Computed values

Ge4Si (space group C2/m, No. 12), +0.8% biaxial strain in the (100) plane
functional: GFN1-xTB (tight binding)
calculated band gap E_g: 0.20 eV
measured: unstrained Ge0.8Si0.2 (alloy, Fd-3m): band gap 0.86 eV (single crystal)